Simulation summary

At the r2SCAN level, Al₂GaInN₄ in R-3m ([0001] axis strained by -3%, remaining dimensions unchanged) shows a mean distance to the closest neighbouring atom of 2.075 Å, a distance from nitrogen to the closest atom in its first coordination shell of 2.038 Å and a d_max from N to its first coordination shell of 2.239 Å.
At the HSE06 level, Mg₄S₄SeTeZn₂ in Cm (sheared by +4.5% between the [001] and [010] axes) shows a mean distance to the closest neighbouring atom of 2.427 Å, a distance from selenium to the closest atom in its first coordination shell of 2.480 Å and a d_max from Se to its first coordination shell of 2.603 Å.
At the r2SCAN level, Hg3CdS4 in P-43m (on the lattice of Hg3ZnS4) shows a mean distance to the closest neighbouring atom of 2.498 Å and a mean distance between the cadmium site and the 4 closest atoms of 2.490 Å.
According to r2SCAN, MgO₂Zn in Cmmm ((001) biaxial strain, ε∥ = +1.5%, ε⊥ = 0) has a mean distance to the closest neighbouring atom of 1.965 Å, a distance from oxygen to the closest atom in its first coordination shell of 1.954 Å and a d_max from O to its first coordination shell of 2.025 Å.
According to r²SCAN+D3(BJ), Bi₂Se₆Sr₃ in R-3m ([1-100] axis strained by -1.5%, remaining dimensions unchanged) has a mean distance to the closest neighbouring atom of 2.985 Å, a distance from strontium to the closest atom in its first coordination shell of 3.055 Å and a d_max from Sr to its first coordination shell of 3.080 Å.
According to HSE06, Al₂As₃In₃P₂ in Imm2 (sheared by +1.5% between the [100] and [001] axes) has a mean distance to the closest neighbouring atom of 2.509 Å, a distance from phosphorus to the closest atom in its first coordination shell of 2.411 Å and a d_max from P to its first coordination shell of 2.558 Å.
According to HSE06, BiBrCa₂ in R-3m ([0001] axis strained by +2%, remaining dimensions unchanged) has a mean distance to the closest neighbouring atom of 3.188 Å, a distance from bismuth to the closest atom in its first coordination shell of 3.127 Å and a d_max from Bi to its first coordination shell of 3.127 Å.
At the r2SCAN level, TiO2-II in Pbcn (+3.6% shear strain between [001] and [100]) shows a mean distance to the closest neighbouring atom of 1.871 Å, a distance from oxygen to the closest atom in its first coordination shell of 1.861 Å and a d_max from O to its first coordination shell of 2.113 Å.